First-principles data

Within DFT-r2SCAN, calcium pyrovanadate in C2/m (remark: doubtful) is found to have a hole effective mass (harmonic mean over directions) of 3.778 m_0.

Cs3AuC4N4 in R3c was studied in r2SCAN+SOC (remark: doubtful), where its hole effective mass (harmonic mean over directions) equals 4.863 m_0.

Na4GaICl4 in C2/m was studied in DFT-r2SCAN (remark: doubtful: two programs disagree under PBEsol), where its hole effective mass (harmonic mean over directions) equals 1.058 m_0.

Mg2SnSiN4 in I-4 was studied in DFT-PBEsol, where its hole effective mass (harmonic mean over directions) equals 1.066 m_0, its G_VRH equals 76.20 GPa, its Young's modulus E in the Hill approximation equals 195.7 GPa, its elastic constant C11 equals 225.4 GPa and its elastic constant C12 equals 101.7 GPa.

Zn2ZrO4 in Imma was studied in DFT-r2SCAN, where its hole effective mass (harmonic mean over directions) equals 1.419 m_0.

LaNbSe4 in P2/c was studied in DFT-r2SCAN (remark: doubtful), where its hole effective mass (harmonic mean over directions) equals 0.438 m_0.

Ga2AlB2N5 in R3m was studied in TASK, where its hole effective mass (harmonic mean over directions) equals 0.618 m_0.

BaHOAt in C2/m was studied in r2SCAN+D3(BJ), where its hole effective mass (harmonic mean over directions) equals 1.217 m_0 and its highest Γ-point phonon frequency of the simulation cell equals 3765 cm-1.

Within rev-vdW-DF2, B3N2P in I-4m2 (remark: doubtful) is found to have a hole effective mass (harmonic mean over directions) of 0.297 m_0.

Within DFT-r2SCAN, ordered Mg0.25Cd0.75S0.5Se0.5 in Fmm2 is found to have a hole effective mass (harmonic mean over directions) of 0.415 m_0.

Within DFT-r2SCAN, CdAl4P4Te in R3m is found to have a hole effective mass (harmonic mean over directions) of 0.410 m_0.

Nb3VO10 in Pm was studied in HSE06+D3(BJ), where its hole effective mass (harmonic mean over directions) equals 2.068 m_0 and its highest Γ-point phonon frequency of the simulation cell equals 1045 cm-1.

Rb2ZrCl4Br2 in I4/mmm was studied in DFT-HSE06 (remark: doubtful), where its hole effective mass (harmonic mean over directions) equals 1.366 m_0.

Au3NbSe3Te in R3m was studied in MGGAC, where its hole effective mass (harmonic mean over directions) equals 0.457 m_0.

NaCdSb in P4/nmm was studied in r2SCAN+rVV10, where its hole effective mass (harmonic mean over directions) equals 0.168 m_0.

ordered FrRb3Te1.5Se0.5 in Fmm2 was studied in MS0, where its hole effective mass (harmonic mean over directions) equals 1.992 m_0 and its formation energy referenced to the P-4m2 phases of FrRb3Te2 and FrRb3Se2 equals 4.484 meV atom⁻¹.

ordered InBr2.5Cl0.5 in P1 was studied in DFT (LDA) (remark: doubtful), where its hole effective mass (harmonic mean over directions) equals 1.800 m_0.

W2SO5 in P4mm was studied in DFT (LDA), where its hole effective mass (harmonic mean over directions) equals 1.305 m_0.

Li5HF4 in R-3m was studied in r2SCAN+rVV10, where its hole effective mass (harmonic mean over directions) equals 1.547 m_0.

Within DFT-r2SCAN, Sr2SbBr in P4/mmm is found to have a hole effective mass (harmonic mean over directions) of 0.164 m_0.

ordered Sr0.5Ba0.5TiN2 in P4mm was studied in DFT-PBEsol, where its hole effective mass (harmonic mean over directions) equals 0.916 m_0, its G_VRH equals 51.29 GPa, its Young's modulus E in the Hill approximation equals 134.7 GPa, its elastic constant C11 equals 197.4 GPa and its elastic constant C12 equals 150.6 GPa.

NaCu2PSe4 in I-42m was studied in DFT-r2SCAN, where its hole effective mass (harmonic mean over directions) equals 0.764 m_0.

Within DFT-r2SCAN, Rb4BiAsSb4 in Fmm2 is found to have a hole effective mass (harmonic mean over directions) of 0.362 m_0.

Within DFT-PBEsol, vacancy-ordered double perovskite cesium zirconium bromide (remark: doubtful) is found to have a hole effective mass (harmonic mean over directions) of 1.214 m_0.